Computed values

According to r²SCAN ΔSCF on r²SCAN+rVV10 geometries, a surface O atom (bonded to 2 Hf, and to B of the adsorbate; 0.2 Å below the adsorbate-free surface's top heavy atom) beside intact adsorbed BF3 on fluorinated monoclinic HfO₂(001) surface with 7.6 bridging F atoms per nm² (coverage 0.95 per nm²) (remark: its lab check passed, but had no case like this; one of several forms of this termination; the surface is metastable, as it has a lower form) has an O 1s binding energy (referenced to the vacuum level of the adsorbate-free surface, calibrated to one measured line) of 537.49 eV, an O 1s chemical shift referenced to the substrate's own O 1s line of 1.06 eV, an initial-state O 1s chemical shift referenced to the substrate signal of 0.22 eV and a final-state (screening) contribution to the O 1s binding energy shift from the substrate line of 0.84 eV.

At the RPBE level, interfacial Mo in the Rh(111)/N-TiN(111) coincidence interface (N-terminated TiN) (one solute atom per 1.00 nm², matched at 16:13 surface cells, rotated by 13.9°, TiN strained by -0.4% and -0.4%) (remark: the same calculation in r2SCAN missed its lab check; an idealized interface, with no sites tried inside the TiN) shows a Δ(2γ_int) per solute atom in the Rice-Wang model, solute on the Rh fracture surface (negative = embrittling) of 0.19 eV.

According to rev-vdW-DF2 on r²SCAN+rVV10 geometries, the reaction Si-H + H2 → Si-H + H2 of one molecule with one Si-H bond in Si₅₂N₅₆H₁₆ model of Si-rich a-SiN:H with 13% hydrogen content (at the bond with the lowest transition state found) (remark: barely checked against measurements; the glass is a bond-switching model; probably about 0.2 eV too low, to judge by coupled cluster on molecules) has a transition-state energy above the molecule's lowest state beside the bond of 1.95 eV.

According to HISS, an O vacancy with added NH near the a-SiO₂/a-InGaZnO₄ interface (2.2 Å into the amorphous InGaZnO4 from interface 1) (remark: one site in one model; the passivant doesn't stay bonded at the defect; includes a wider rearrangement of the stack; an unsure charge correction; the same calculation in HSE06 missed its lab check) has a (+5/0) charge transition level above the a-InGaZnO₄ VBM of 2.06 eV.

According to r²SCAN-D4//ωB97X-D3(BJ), the gas-phase dissociative electron attachment e⁻ + Y(OH)(OEt)2 → Y(OEt)2⁻ + OH (remark: not checked against measurements) has a thermochemical threshold at 0 K of 4.46 eV.

According to r²SCAN+rVV10 with HSE06 band edges, the point defect Fe_Ga in tetragonal ordered Ga₀.₅Al₀.₅Sb [No. 115] (an ordered alloy, in the growth that favours it most, with chemical potentials relative to the elements of -0.1 eV for Fe and -0.41 eV for Ga) (remark: not checked against measurements) has a formation energy in the 0 charge state with the Fermi level at the valence band maximum of 1.43 eV, a formation energy in the -1 charge state with the Fermi level at the valence band maximum of 1.95 eV, a formation energy in the -2 charge state with the Fermi level at the valence band maximum of 3.25 eV and a formation energy with the Fermi level at midgap of 1.40 eV.

According to DFT (r2SCAN), the point defect Crᵢ in cubic Ca1 F2 [No. 225] (in the lowest form on its migration path) (remark: depends on the cell's size; the supercell may bias an open shell's anisotropy; not checked against measurements) has an elastic dipole P at charge +1, Fermi level at the valence band maximum, with P_ij = P δ_ij (positive for expansion of the host) of 7.6 eV.

According to DFT (PBEsol), the band of the Si-O stretch of OH bonded to Si (the lower in wavenumber of 2 such; 2 modes per cell) at the reacting site after the step O-H* + SiMe3(OEt) → O-SiMe2(OEt)* + CH4 on a-SiO₂ terminated by OH at an areal density of 4.1 nm⁻² (1.5 nm² cell) (remark: such values missed their lab check in r2SCAN+rVV10; one small patch, and a learned potential made the glass; the product may have lower forms) has an ω_harm (intensity-weighted mean) of 941 cm⁻¹.

According to HSE06 on r²SCAN geometries, an O atom (bonded to 1 In, 1 Ga and 1 Zn; 2.98 Å from the defect) at an O vacancy holding one H (charge -1; as H on metal; the missing O was bonded to 1 In, 1 Ga and 1 Zn; nearest metals Ga at 1.5 Å, In at 1.8 Å, Zn at 2.3 Å, In at 3.4 Å and Ga at 3.6 Å) in In-Ga-Zn oxide (amorphous, 1:4:1 metal atomic ratio) (remark: such values missed their lab check; a learned potential made the glass; metals trap two of the electrons, and in HSE06 such forms are almost never as stable as charge +1) has a nuclear quadrupole coupling constant C_Q of ¹⁷O of 5.08 MHz.

At the r²SCAN+rVV10 level, the ligand transfer F* + AlCl(CH3)2 → Cl* + AlF(CH3)2, which hands Cl to a top Al atom (originally bonded to 6 F; already with 2 Cl in place of as many F) on six-coordinate site of α-AlF₃(011̄2) (1.92 nm² cell) (remark: not checked against measurements; the ligand ends on another atom) shows a ΔE_r from isolated reactants to desorbed products of 0.15 eV.

According to rev-vdW-DF2, the elementary step NH₃* → NH₂* + H* on Ir(211) precovered with 1.6 cyclopentadienyl groups per nm² (1.82 nm² cell) (remark: not checked against measurements) has an energy of reaction with all species adsorbed separately of -0.68 eV.

At the DFT (r2SCAN) level, the point defect Fᵢ in hexagonal B2 Zr1 [No. 191] (under 1 bar of F2, if no compound forms) (remark: not checked against measurements) shows a base-10 logarithm of the solid solubility of fluorine at 100 °C in atoms per matrix atom of -41.2, a base-10 logarithm of the solid solubility of fluorine at 400 °C in atoms per matrix atom of -25.0 and a base-10 logarithm of the solid solubility of fluorine at 800 °C in atoms per matrix atom of -17.5.

At the hybrid DFT (HSE06) level, F_O-Fᵢ in monoclinic ZrO₂ (charge -1, spin 1/2, on the O site with 3 Zr at a mean 2.09 Å, about C1 symmetry, nucleus: Zr with 6 O at 2.13 to 2.30 Å and 2 F at 2.31 to 2.52 Å, with the most spin) (remark: hardly checked against measurements for such a metal; much of the isotropic part may be the PAW potential's error; the isotropic part is numerically unsure by about 3 MHz; the orbital term is left out, and may be large; the isotropic part lacks core polarization) shows an A(⁹¹Zr) principal value (smallest in magnitude) of 69.1 MHz, a zirconium-91 principal hyperfine coupling (intermediate in magnitude) of 104 MHz and a largest-magnitude principal value of the ⁹¹Zr hyperfine tensor of 127 MHz.

According to LAK on r²SCAN geometries, an O atom (bonded to 1 In, 1 Ga and 1 Zn; 3.76 Å from the defect) at an O vacancy (charge +2; the missing O was bonded to 2 In, 1 Ga and 1 Zn; nearest metals In at 2.1 Å, Ga at 2.4 Å, In at 2.7 Å, Zn at 2.7 Å and In at 3.5 Å) in In-Ga-Zn oxide (amorphous, 2:1:1 metal atomic ratio) (remark: such values missed their lab check; a learned potential made the glass) has a nuclear quadrupole coupling constant C_Q of ¹⁷O of 4.55 MHz.

According to B3LYP-D4/C-PCM, the aqueous cleavage of the Sn-O bond of Sn(OH)-OSnOH (a cluster model of SnO) by H3PO4 (3 further explicit waters, etchant at 1 mol/L, a path on which the metal first binds the new group) (remark: this method missed its lab check; rough, as its top isn't a saddle; the metal has fewer neighbors than in many solids, so may react far more easily than its film; the metal may hold too few waters; ωB97M-V's barriers on metals are below measured ones; forms with a further bridge, which can be much lower, were left out) has a ΔG(lower → upper point) at T = 25 °C using the barrier-determining pair from ωB97M-V of 32.4 kJ/mol.

According to RPBE on rescaled rev-vdW-DF2 geometries, C substituting for one Al atom in the outermost atomic layer of Al-terminated NiAl(100) (C relaxes off the site) (remark: the same calculation in rev-vdW-DF2 missed its lab check on pure metals; the clean slab may be magnetic) has a substitution energy E_subst with CH₄ gas minus 2 H₂ as the C source and solid Al as the Al sink of 2.91 eV.